DFT results

formula, space group, system, method, remark, result
ScAg3As2O8, C2/m, at 6 GPa, PBEsol, without LO-TO splitting, highest optical phonon frequency at Γ 842 cm^-1
tetragonal Ru2NiAl3, "P4/mmm, tetragonal", -, HSE12s, -, volume 12.7 Å³/atom